- Pca2_1 Hf0.5Zr0.5O2 (011) slab in vacuum (8 cation layers), c-axis polarization, alternating hafnium and zirconium planes, uptake of 2 OH⁻ per 37 Å² on the positive face and as many H⁺ on the negative face: r²SCAN+rVV10 (remark: not checked against measurements) (d_1,2 − d_bulk)/d_bulk for cation planes numbered from the +P face -14.3 %, (d_2,3 − d_bulk)/d_bulk for cation planes numbered from the +P face 3.0 %, (d_3,4 − d_bulk)/d_bulk for cation planes numbered from the +P face -4.3 %, (d_4,5 − d_bulk)/d_bulk for cation planes numbered from the +P face -4.3 %, (d_5,6 − d_bulk)/d_bulk for cation planes numbered from the +P face -3.9 %, (d_6,7 − d_bulk)/d_bulk for cation planes numbered from the +P face 0.9 %
- isolated MgO(100) slab of 8 cation planes built from the B1 (Fm-3m) phase, 2×2 cell, with 2 × (O replaced by 2 F) on each face per 35 Å² cell: r²SCAN+rVV10 (remark: not checked against measurements) surface relaxation of the metal-layer spacing d_1,2 compared with the bulk crystal (first layer outermost, mean of both surfaces) 24.4 %, surface relaxation of the metal-layer spacing d_2,3 compared with the bulk crystal (first layer outermost, mean of both surfaces) 0.5 %, surface relaxation of the metal-layer spacing d_3,4 compared with the bulk crystal (first layer outermost, mean of both surfaces) 0.1 %, surface relaxation of the metal-layer spacing d_4,5 compared with the bulk crystal (first layer outermost, mean of both surfaces) 0.1 %
- Pca2_1 ZrO2 (101) slab in vacuum (8 cation layers), c-axis polarization, substitution of 2 F for one O on both sides of the slab (2 per side, cell area 37 Å²): r²SCAN+rVV10 (remark: not checked against measurements; it may have no barrier to the lower form; only metastable) (d_1,2 − d_bulk)/d_bulk for cation planes numbered from the +P face -17.0 %, (d_2,3 − d_bulk)/d_bulk for cation planes numbered from the +P face 12.5 %, (d_3,4 − d_bulk)/d_bulk for cation planes numbered from the +P face -3.0 %, (d_4,5 − d_bulk)/d_bulk for cation planes numbered from the +P face 2.3 %, (d_5,6 − d_bulk)/d_bulk for cation planes numbered from the +P face -0.3 %, (d_6,7 − d_bulk)/d_bulk for cation planes numbered from the +P face 2.4 %
- Pca2_1 HfO2 (001) slab in vacuum (4 cation layers), polar axis along c, 2 H2O adsorbed on each surface per 26 Å² cell: r²SCAN+rVV10 (remark: not checked against measurements; it may have no barrier to the lower form; only metastable) (d_1,2 − d_bulk)/d_bulk for cation planes numbered from the +P face 2.2 %, (d_2,3 − d_bulk)/d_bulk for cation planes numbered from the +P face 0.3 %, (d_3,4 − d_bulk)/d_bulk for cation planes numbered from the +P face 7.3 %
- theta-Al2O3 (001) slab model (space group C2/m, 6 cation layers, no substrate), indices based on a 11.8 × 2.9 × 5.6 Å unit cell, 2×1 supercell, coverage of 1 NH3 per 34 Å² on each side: r²SCAN+rVV10 (remark: not checked against measurements) surface relaxation of the metal-layer spacing d_1,2 compared with the bulk crystal (first layer outermost, mean of both surfaces) 0.5 %, surface relaxation of the metal-layer spacing d_2,3 compared with the bulk crystal (first layer outermost, mean of both surfaces) 0.1 %, surface relaxation of the metal-layer spacing d_3,4 compared with the bulk crystal (first layer outermost, mean of both surfaces) 0.0 %
- unsupported 10-cation-layer slab model of the rutile (P42/mnm) TiO2 (001) surface, bare surfaces: r²SCAN+rVV10 (remark: this method missed its lab check) surface relaxation of the metal-layer spacing d_1,2 compared with the bulk crystal (first layer outermost, mean of both surfaces) -44.8 %, surface relaxation of the metal-layer spacing d_2,3 compared with the bulk crystal (first layer outermost, mean of both surfaces) 39.5 %, surface relaxation of the metal-layer spacing d_3,4 compared with the bulk crystal (first layer outermost, mean of both surfaces) -28.5 %, surface relaxation of the metal-layer spacing d_4,5 compared with the bulk crystal (first layer outermost, mean of both surfaces) 27.5 %, surface relaxation of the metal-layer spacing d_5,6 compared with the bulk crystal (first layer outermost, mean of both surfaces) -24.4 %
- 10-cation-layer free-standing (001) slab of α-PbO2-structured GeO2 (Pbcn), indexing cell: 4.3 × 5.3 × 4.8 Å, adsorbates: none: r²SCAN+rVV10 (remark: this method missed its lab check) surface relaxation of the metal-layer spacing d_1,2 compared with the bulk crystal (first layer outermost, mean of both surfaces) 2.0 %, surface relaxation of the metal-layer spacing d_2,3 compared with the bulk crystal (first layer outermost, mean of both surfaces) 0.6 %, surface relaxation of the metal-layer spacing d_3,4 compared with the bulk crystal (first layer outermost, mean of both surfaces) -0.1 %, surface relaxation of the metal-layer spacing d_4,5 compared with the bulk crystal (first layer outermost, mean of both surfaces) 0.0 %, surface relaxation of the metal-layer spacing d_5,6 compared with the bulk crystal (first layer outermost, mean of both surfaces) -0.1 %
- free-standing wurtzite (P6_3mc) ZnO(11-20) slab with 10 cation layers, with 1 adsorbed NH3 per face in a 29 Å² surface unit cell: r²SCAN+rVV10 (remark: not checked against measurements) surface relaxation of the metal-layer spacing d_1,2 compared with the bulk crystal (first layer outermost, mean of both surfaces) -10.9 %, surface relaxation of the metal-layer spacing d_2,3 compared with the bulk crystal (first layer outermost, mean of both surfaces) 3.1 %, surface relaxation of the metal-layer spacing d_3,4 compared with the bulk crystal (first layer outermost, mean of both surfaces) -1.4 %, surface relaxation of the metal-layer spacing d_4,5 compared with the bulk crystal (first layer outermost, mean of both surfaces) 0.8 %, surface relaxation of the metal-layer spacing d_5,6 compared with the bulk crystal (first layer outermost, mean of both surfaces) -0.7 %